Simulation summary

compound  system  method  remark  shortest bond length Si-Co [Å]  longest bond length Si-Co [Å]  shortest bond length Si-Si [Å]  longest bond length Si-Si [Å]  bond length Si-O (to the adsorbate) [Å]
clean Si-Co-Si trilayer-terminated CoSi₂(111)  surface Si atom (bonded to 3 Co and 3 Si, and to O of the adsorbate; 0.2 Å below the adsorbate-free surface's top heavy atom) beside intact adsorbed CF3COOH, at a coverage of 0.91/nm²  r2SCAN+rVV10  at best metastable, as a reacted form is lower  2.25  2.39  2.49  2.62  1.91